Calculated properties

- monoclinic HfO<sub>2</sub>, Mg–H defect pair (Mg<sub>Hf</sub>–H<sub>i</sub>), charge 0, spin 1/2, about C1 symmetry, nucleus: Hf with 7 O at 2.06 to 2.17 Å, 2.06 Å from the atom with the most spin: DD-PBE0 on HSE06 geometries (remark: this charge is never the stable one) N↑ − N↓ in the atom's Voronoi cell -0.017 electrons
- gaseous CHBrI, name: bromoiodomethyl radical: CCSD(T)//ωB97X-D3(BJ) adiabatic ionisation energy 7.90 eV
- short-circuited Ru(0001)/Hf<sub>0.5</sub>Zr<sub>0.5</sub>O<sub>2</sub>(111)/Ru(0001) capacitor with a polar Pca2_1 film, 6 cation planes thick, ordered alloy, hcp Ru strained to fit the film, abrupt single-domain model, polarization counted from cubic fluorite, with 1/2 O removed for each outermost cation at its top interface, at the top electrode: LDA on r²SCAN+rVV10 geometries (remark: the same calculation in r2SCAN+rVV10 missed its lab check; includes any change in the interface's bonding) change in electron Schottky barrier height on polarization reversal (P away from minus toward the electrode) 0.01 eV
- the reaction CHCC* → CH* + C2* on Co/Si-terminated CoSi(100): RPBE//rev-vdW-DF2 (remark: not checked against measurements) Δ<sub>r</sub>E for separately adsorbed species 0.55 eV